At the HISS level, a free-standing 2D crystal of Pt3HfS8 (space group C2/m) (1 layer) shows a CBM depth below vacuum of 4.81 eV. At the r2SCAN+D3(BJ) level, a free-standing 2D crystal of Bi2OS2 (space group C2/m) (1 layer) shows a CBM depth below vacuum of 3.20 eV. At the PBEsol level, the AgYOSe (11-20) surface (space group R-3m) (5.9 Å film) (remark: doubtful: the cells may differ in a second way, such as a distortion that only some of them made, so their differences needn't come from the stated change) shows a CBM depth below vacuum of 3.35 eV. According to r2SCAN+D3(BJ), a sheet of InAlCl6 (space group C2) (1 layer) has a CBM depth below vacuum of 3.70 eV. According to vdW-DF3-opt2, the trirutile zinc tantalate (100) surface (4.7 Å film) has a CBM depth below vacuum of 4.32 eV. According to HSE06, the Al2BP2As (11-20) surface (space group P3m1) (9.2 Å film) has a CBM depth below vacuum of 4.38 eV. At the GAM level, the (100) surface of BaCdBiF (space group P4/nmm) (6.9 Å film) shows a CBM depth below vacuum of 2.74 eV. At the optB88-vdW level, bismuth replacing rhenium (Bi_Re) in a sheet of ReOF2 (1 in 8) shows a CBM depth below vacuum of 6.83 eV.